{"formula": "reaction of Al(CH3O)2Cl with CH3OH to form Al(CH3O)3 and HCl in the gas phase", "xc": "r2SCAN-D4//ωB97X-D3(BJ)", "molar reaction enthalpy Δ_rH at T = 298 K [kJ mol⁻¹]": 26.1}
{"formula": "wurtzite AlN", "sg": "P63mc", "case": "Hf on Al's site next to Sc on Al's site, charge -1, spin 1, about Cs symmetry, nucleus: Al with 4 N at 1.80 to 1.91 Å, 3.2 Å from the atom with the most spin, mean of 2 alike", "xc": "PBEsol on HSE06 geometries", "remark": "the isotropic part lacks core polarization", "a_iso(²⁷Al) [MHz]": 13.2, "²⁷Al anisotropic hyperfine constant b (A∥ = a + 2b) [MHz]": 0.67}
{"formula": "(CH3)3CNH2* → CH3C(CH2)(CH3)NH2* + H* on Ru(0001) precovered with 2.9 PF3/nm²", "case": "cell cross-section 1.02 nm^2", "xc": "r2SCAN+rVV10//rev-vdW-DF2", "remark": "the same calculation in rev-vdW-DF2 missed its lab check on clean surfaces' barriers", "activation energy (E_a) relative to the adsorbed reactant state [eV]": 0.70, "coverage-induced shift of the transition-state energy from its clean-surface value, both relative to the gas phase [eV]": -0.05}
{"formula": "amorphous Ga-Zn oxide (Ga:Zn = 2:1)", "case": "Ga atom (bonded to 4 O at 1.79 to 1.99 Å), defect-free, quenched sample 3", "xc": "LAK on r2SCAN geometries", "remark": "such values missed their lab check; a learned potential made the glass; the sign means little, as η is near 1", "gallium-71 quadrupolar coupling C_Q [MHz]": 20.7}
{"formula": "reaction Ir(C2H4)2(acac)* → Ir(C2H4)2* + acac* on Ir(111) precovered with 11.2 Al per nm²", "case": "1.61 nm² cell, acac: acetylacetonate", "xc": "RPBE//rev-vdW-DF2", "remark": "the surface itself rearranges; an adsorbed state may be short-lived; the search may have missed a lower arrangement of the layer; DFT didn't follow the whole path", "activation energy (E_a) relative to the adsorbed reactant state [eV]": 0.22}
{"formula": "monoclinic ZrO2", "case": "Zr-site vanadium, spin magnetic moments of 1 and 2 μB in charge states 0 and -1, respectively", "xc": "HISS", "offset ΔQ of the potential energy curve minima for charge states 0 and -1 [amu^½ Å]": 2.91, "maximum displacement of any atom between the q = 0 and q = -1 geometries [angstrom]": 0.22}
{"formula": "amorphous In-Ga-O with In:Ga = 2:1", "case": "O atom (bonded to 2 In and 2 Ga; 2.32 Å from the defect) at an O vacancy (charge +2; the missing O was bonded to 2 In and 2 Ga; nearest metals In at 1.8 Å, Ga at 2.1 Å, In at 2.2 Å, Ga at 2.6 Å and Ga at 3.4 Å)", "xc": "r²SCAN", "remark": "not checked against measurements; a learned potential made the glass; includes a lasting rearrangement of the glass; without the cell's charged background, about 0.2 eV higher per unit of positive charge; with the core hole its sign may differ", "initial-state O 1s binding energy relative to the average for oxygen in the defect-free film [eV]": 0.30, "initial-state contribution to the O 1s binding energy shift, referenced to the same atom with no defect present [eV]": -0.10}
{"formula": "zinc-blende ZnS", "sg": "F-43m", "case": "Al on Zn's site next to a vacancy of S, in its lowest form at each charge", "xc": "HSE", "remark": "the pair may not be bound; not checked against measurements", "relaxation volume ΔV_rel of the +3 charge state, Fermi energy at the valence band edge [Å^3]": 29.6, "charge-state +3 relaxation volume, Fermi level pinned to the conduction band edge [Å^3]": 59.9, "biaxial strain coefficient of the formation energy ((001) plane, tensile strain positive) in charge state +3, Fermi energy at the valence-band maximum [meV/%]": -114, "strain derivative of the defect formation energy for uniaxial stress along [110] (tensile strain positive), charge state +3, E_F at the VBM, minimum over defect orientations [meV/%]": -64, "max. dE_f/dε over orientations (uniaxial stress ∥ [110], tensile ε > 0, q = +3, E_F = E_VBM) [meV/%]": -52}